First-principles data

When Si2SeS (Pmc21, orthorhombic) is calculated with r2SCAN+D4, the E_f is -0.05 eV/atom.
When TlSr8Cu15O16 (C2/m, monoclinic) is calculated with HSEsol, the E_f is -1.45 eV/atom.
We ran r2SCAN on BaAu2SnS4 (C2221, orthorhombic) and found that its E_f is -0.90 eV/atom.
We ran r2SCAN on BaPt4In4 (P42/nmc, tetragonal) and found that its E_f is -0.69 eV/atom.
We ran r2SCAN on LaNi2In (Pmma, orthorhombic) and found that its E_f is -0.42 eV/atom.
We ran r2SCAN on D03 NdMg3 and found that its E_f is -0.15 eV/atom.
When K2(BF4)F2 (Cm, monoclinic) is calculated with r2SCAN+rVV10, the E_f is -2.85 eV/atom.
When La3AlSn3 (C2/m, monoclinic) is calculated with r2SCAN+rVV10, the E_f is -0.82 eV/atom.
We ran r2SCAN on Ni3Sn4 (C2/m, monoclinic) and found that its E_f is -0.17 eV/atom. In experiments on Ni3Sn4 (C2/m), the formation enthalpy is -168 kJ/mol (298 K).
When BaPd3Sn (Imma) is calculated with r2SCAN+rVV10, the E_f is -0.61 eV/atom.
We ran r2SCAN on Li3Mn4Fe2O12 (P-1, triclinic) and found that its E_f is -2.04 eV/atom.
We ran r2SCAN+rVV10 on PbAl2Ge2O8 (P21/c) and found that its E_f is -2.35 eV/atom.
We ran HSE06 on ZnSb2 (P43212, tetragonal) and found that its E_f is -0.11 eV/atom.
We ran r2SCAN+D4 on Hg2O(NO3) (P21/c, monoclinic) and found that its E_f is -0.42 eV/atom.
When Sc5Te2 (C2/m, monoclinic) is calculated with r2SCAN+rVV10, the E_f is -0.74 eV/atom.
When PtAgBi2 (P-3m1) is calculated with r2SCAN+rVV10, the E_f is -0.14 eV/atom.
When CsAg3Cu4Al8Te16 (I-4, tetragonal) is calculated with r2SCAN, the E_f is -0.40 eV/atom.
We ran r2SCAN on HeHf36 (P-6m2) (no spin) and found that its E_f is 0.07 eV/atom.
We ran r2SCAN+rVV10 on Pb4TeBr6 (Imm2, orthorhombic) (non-spin-polarized) and found that its E_f is -0.92 eV/atom.
We ran r2SCANh on Ag8BiZn16Ga7S32 (I-42m, tetragonal) and found that its E_f is -0.80 eV/atom.
When LaHSiO3 (P-62c, hexagonal) is calculated with r2SCAN, the E_f is -2.79 eV/atom.
We ran r2SCAN+rVV10 on Y2Se (Cmcm, orthorhombic) and found that its E_f is -1.35 eV/atom.
We ran r2SCAN on In6TeO12 (R-3, rhombohedral) and found that its E_f is -1.72 eV/atom.
When Bi6O8S (R-3, rhombohedral) is calculated with HSEsol, the E_f is -1.07 eV/atom.
When Hf6CN2 (P42/mnm, tetragonal) is calculated with r2SCAN, the E_f is -1.15 eV/atom.
When InGa7Sb8 (F-43m, cubic) is calculated with HSE06+D3, the E_f is -0.17 eV/atom.
When Sc2InS (P63/mmc, hexagonal) is calculated with r2SCAN+rVV10, the E_f is -1.35 eV/atom.
We ran r2SCAN on bixbyite scandium oxide and found that its E_f is -3.87 eV/atom. In the lab, it shows a formation enthalpy of -1908.3 kJ/mol (cubic, 298 K).
We ran r2SCAN on Mn5Ga2Ge (I4/mmm) and found that its E_f is -0.18 eV/atom.
When BaCu16Cd7Sn8S32 (I-42m, tetragonal) is calculated with r2SCANh, the E_f is -0.60 eV/atom.
We ran r2SCAN+rVV10 on Ag2ZnSiTeS3 (P1, triclinic) and found that its E_f is -0.48 eV/atom.
We ran r2SCAN+rVV10 on diamond-cubic germanium and found that its E_f is 0.00 eV/atom.